Formula, Symmetry, Case, Method, Remark, Result
Li2H6SO3, Amm2, -, HSE06+BSE, -, refractive index at 589 nm with excitons 1.925
RbLiSnBr3Cl3, P1, -, WC, doubtful: it includes the strain energy of another functional's geometry, energy of mixing from RbLiSnCl6 and RbLiSnBr6 in the P312 structure 0.484 meV/atom
orthorhombic Al2InGaP3Sb, Amm2, -, PBEsol, doubtful, static permittivity 13
rhombohedral magnesium zinc oxide MgZn7O8, R3m, "Co_Zn (site 4 of 7), substitution level 1/21", r2SCAN+rVV10, -, net spin moment of the cell 3.03 μB; largest spin moment on one atom 2.502 μB
monoclinic intermetallic Ba4Pb2Bi5, P2/m, -, r2SCAN, -, bulk modulus 32 GPa
tetragonal Ga2Se2Te, I41md, "Ti_Ga, substitution level 1/16", r2SCAN+rVV10, doubtful: it includes the strain energy of another functional's geometry, substitution energy -0.3 eV
tetragonal intermetallic PtPd3Ni4, I4/mmm, -, PBEsol, -, volume 13 Å³/atom
intermetallic Pd8ZnIn2, -, "(110) slab, slab thickness of about 12 Å, indexed in the ordered cell, In atoms nearest the surface replaced with Hg", HSE06, -, density of states within about 0.2 eV of the Fermi level 0.250 states/eV per atom